DFT results

| Compound | Symmetry | System | Functional | Remark | Result |
|---|---|---|---|---|---|
| monoclinic LaFeGeSi | P2<sub>1</sub>/m, #11 | - | DFT (r2SCAN) | - | Ge-site V<sub>zz</sub> -9.82 ×10²¹ V/m²; electric field gradient asymmetry η at the germanium nucleus 0.71; unsigned quadrupole coupling constant (QCC) of Ge 46.5 MHz; highest pure quadrupole resonance frequency of germanium 7.43 MHz; Si-site V<sub>zz</sub> 1.33 ×10²¹ V/m²; electric field gradient asymmetry η at the silicon nucleus 0.29 |
| trigonal BiSeAt | P3m1, #156 | - | r2SCAN with spin–orbit coupling | - | r2SCAN+SOC band gap 0.23 eV |
| triclinic C<sub>6</sub>H<sub>18</sub>FeHgN<sub>4</sub>S<sub>5</sub>Sb<sub>2</sub> | P-1, #2 | 121Sb nuclear gamma resonance (NGR) spectrum | r2SCAN+rVV10 | - | average Mössbauer isomer shift (IS) referenced to InSb -3.86 mm/s |
| NiZr3S6 | R-3 | - | DFT (r2SCAN) | - | average Bader volume of Ni 10.9 Å³; average Bader volume of Zr 12.6 Å³; average Bader volume of S 24.7 Å³ |
| Y4RhSeS2 | P2/m | - | DFT (r2SCAN) | metallic, and in good metals electrons carry most of the heat | bulk-to-shear modulus ratio 1.91; compressional wave velocity 4.94 km s⁻¹; S-wave velocity V<sub>S</sub> 2.74 km s⁻¹; average sound velocity 3.05 km s⁻¹; T<sub>D</sub> 321 K; amorphous limit of the lattice thermal conductivity 0.72 W m-1 K-1 |
| monoclinic KCdVBr<sub>6</sub> | C2/c, #15 | - | r2SCAN+U+rVV10 shifted to the HSE06 gap | - | n<sub>∞</sub> 1.87; ε<sub>∞</sub> 3.50; n(589 nm) 1.94; long-wavelength refractive-index anisotropy 0.038; optical anisotropy Δn (589 nm) 0.054; direct optical absorption onset E<sub>onset</sub> at 1 μm⁻¹ 2.75 eV |
| monoclinic chromium orthovanadate | C2/m, #12 | - | r2SCAN+U | - | average Bader volume of Cr 7.5 Å³; average Bader volume of V 6.7 Å³; average Bader volume of O 13.2 Å³ |
| monoclinic Tb<sub>2</sub>Fe<sub>2</sub>Si<sub>2</sub>C | C2/m, #12 | - | DFT (r2SCAN) | - | terbium 5d density of states at the Fermi energy per eV per terbium atom 0.33; iron 3d density of states at the Fermi energy per eV per iron atom 0.55; silicon 3p density of states at the Fermi energy per eV per silicon atom 0.14; carbon 2p density of states at the Fermi energy per eV per carbon atom 0.079 |
| trigonal CsErNb6Br18 | P-31c, no. 163 | - | r2SCAN+rVV10 | - | conduction-band effective mass 7.50 mₑ |
| orthorhombic Ag<sub>2</sub>SbSe<sub>2</sub>S | Cmc2<sub>1</sub>, #36 | - | r2SCAN+rVV10 | - | average interband ε₂ between 800 and 2500 nm 8.9 |
| tetragonal Ba<sub>2</sub>Pt<sub>4</sub>ZnIn<sub>3</sub> | P-4m2, #115 | - | DFT (r2SCAN) | - | real part ε<sub>1</sub> of the complex permittivity for 633 nm light -7.8; dielectric loss factor ε″ at 633 nm wavelength 13 |
| tetragonal Ni<sub>2</sub>AgZn<sub>3</sub> | P4/mmm, #123 | - | DFT (r2SCAN) | - | L* (CIELAB colour) 79; a* coordinate in CIELAB color space 6; CIE b* 15; CIELAB chroma 16 |
| hexagonal Eu<sub>2</sub>AtBr<sub>3</sub> | P6<sub>3</sub>mc, #186 | - | r2SCAN+rVV10 | - | DOS-weighted average of E − E<sub>VBM</sub> over occupied Br 4p states -4.74 eV |
| cubic PdBi<sub>2</sub> | Fm-3m, #225 | - | r2SCAN+rVV10 | - | B<sub>0</sub> 87 GPa |
| rhombohedral ytterbium sesquisulfide | R-3c, #167 | - | DFT (r2SCAN) | - | spectral reflectance R(λ) at 450 nm 14 %; spectral reflectance R(λ) at 550 nm 12 %; spectral reflectance R(λ) at 633 nm 10 %; spectral reflectance R(λ) at 650 nm 10 % |
| Dy2Si2O7 | P-1 | - | DFT (r2SCAN) | - | average Bader volume of Dy 13.2 Å³; average Bader volume of Si 2.8 Å³; average Bader volume of O 14.1 Å³ |